Calculations on cubic Be1 O1 (No. 216) (-1.5% (001) biaxial strain) with r2SCAN yield an elastic strain energy of 4.065 meV/atom and an average in-plane stress (tensile positive) of -6.055 GPa. With PET-OMAD-S (machine-learned potential), we obtain for orthorhombic ordered Ga$_{0.5}$Al$_{0.5}$N (No. 59) a κ$_l$,avg (300 K) of 15.90 W/m·K and a mean κ$_{lat}$ of the monoisotopic crystal at T = 300 K of 15.97 W/m·K. With TASK, we obtain for monoclinic ordered Cd$_{0.25}$Hg$_{0.25}$Zn$_{0.5}$Te (No. 8) a hole effective mass m$_h$* harmonically averaged over directions of 0.223 m_e. Calculations on triclinic Cu1 F6 Sn1 (No. 2) (under uniaxial strain of -4.5% in the [010] direction, other dimensions fixed) with r2SCAN+rVV10 yield a computed energy band gap of 0.99 eV.